[r²SCAN+rVV10 with HSE06 band edges] AlPO4(10-10) on a GaPO4(10-10) substrate, coincidence cell 2: VBO (AlPO4 relative to GaPO4) = -0.327 eV, CBO (AlPO4 relative to GaPO4) = 0.800 eV